Computed values

crystal	symmetry	system	functional	remark	result
zirconium titanium selenide (Zr₃TiSe₄)	Fdd2	-	DFT (PBEsol)	-	formation energy per atom -1.34 eV/atom
Hf5FeSb2	C2/c	-	DFT (PBEsol)	-	mean density of states in a window of roughly ±0.4 eV centred on E_F 0.984 states/eV per atom
Ba10Bi4O3	I4/mmm	Si substituting for Bi (9-fold site), 1 in 8	HSE06 hybrid DFT	-	substitution energy E_sub 1.43 eV
MgMnBi₂S₄Br₂	C2/m	-	DFT (PBEsol)	not the ground state	softest optical mode frequency at q = 0 (negative if unstable) 41.58 1/cm
intermetallic Sr₂Pd₄CuSn₃	P4̄m2	substitutional In on the Pd site (site 1 of 3), 1/16 substitution	r2SCAN+D3(BJ)-ATM	-	mean density of states in a window of roughly ±0.4 eV centred on E_F 0.474 states/eV per atom
intermetallic FePt₄Pd(110)	P4/mmm	5.8 Å thick film	r2SCAN meta-GGA	-	WF 5.23 eV
gold aluminum sulfide (AuAlS₂)	C2/c	(001)-oriented surface, 11.7 Å thick film	HSE06 hybrid DFT	-	specific surface energy 0.29 J/m^2
calcium cadmium iodide (CaCdI₄)	C2/m	2D sheet, 2 ML	rVV10	doubtful	electron effective mass m* 0.30 m0
intermetallic CrRh₆Ga	P4/mmm	neutral Ga on the Rh site (next to 4 Ga and 8 Rh), calculated in a cell of 32 atoms	rMS-RPBEl	-	mean density of states in a window of roughly ±0.4 eV centred on E_F 0.878 states/eV per atom; spin polarization around the Fermi energy 15.88 %; net spin magnetic moment per cell 4.635 Bohr magnetons; maximum local spin moment 2.030 Bohr magnetons
Cs₂CdGeS₂O₂	C2	-	DFT (PBEsol)	-	formation energy per atom -1.19 eV/atom
Zr2Pt3PdSi4	P-4m2	neutral Si interstitial, 40-atom cell, from the pure elements	r2SCAN meta-GGA	-	defect formation enthalpy ΔH_f 3.43 eV
scandium aluminum oxide (Sc₃AlO)	Pmmm	-	DFT (PBEsol)	-	elastic Debye temperature θ_D 494.5 K
intermetallic Ga₇Al₃(100)	C2/m	14.8 Å thick film	HSE12s	-	mean density of states in a window of roughly ±0.2 eV centred on E_F 0.352 states/eV per atom
rubidium lithium manganese hydride (Rb₂LiMnH₆)	P3̄m1	-	r2SCAN meta-GGA	-	elastic constant C44 5.82 GPa; maximum local spin moment 1.702 Bohr magnetons; polycrystalline Poisson's ratio ν (Hill average) 0.243; polycrystalline P-wave velocity 3.504 km s⁻¹; S-wave velocity of the polycrystalline material 2.042 km s⁻¹; elastic Debye temperature θ_D 275.3 K
ScAu5	C2/m	(010) surface, 8.1 Å film	HSE06 hybrid DFT	-	calculated energy gap 0.00 eV
chalcopyrite silver selenogallate	-	substitutional Ru on the Ga site, 1/10 substitution	r2SCAN+D3(BJ)-ATM	-	substitution energy E_sub 2.81 eV
intermetallic Ru₁₁Rh₃	P3m1	substitutional Au on the Ru site (site 5 of 11), x_Au = 9.09%	rev-vdW-DF2	-	mean density of states in a window of roughly ±0.4 eV centred on E_F 0.981 states/eV per atom
calcium niobium nitride (Ca₂NbN₃)	C2/c	(001)-oriented surface, 5.3 Å thick film	r2SCAN meta-GGA	-	calculated min. direct gap 2.210 eV
orthorhombic AgCNS	-	substitutional Sn on the Ag site, 1/8 substitution	DFT (PBEsol)	-	net spin magnetic moment per cell 1 Bohr magnetons; maximum local spin moment 0.118 Bohr magnetons
intermetallic Y₃Ir₂RhZn₃	P6̄2m	substitutional Pd on the Ir site, x_Pd = 16.7%	r2SCAN meta-GGA	-	mean density of states in a window of roughly ±0.4 eV centred on E_F 0.497 states/eV per atom
Hf2CSb	P63/mmc	-	rev-vdW-DF2	-	mean density of states in a window of roughly ±0.2 eV centred on E_F 0.472 states/eV per atom
SnGe₂SiSe₄S₄	P2	-	LAK	-	directionally averaged hole effective mass (harmonic mean) 1.532 m0
TaMoS4	P-6m2	neutral Ta-on-Mo antisite, 24-atom cell, from the pure elements	DFT-LDA	doubtful: it includes the strain energy of another functional's geometry	defect formation enthalpy ΔH_f -0.63 eV
InAl4N2P3	R3m	(11-20) surface, 7.3 Å film	HSE06 hybrid DFT	-	calculated min. direct gap 1.929 eV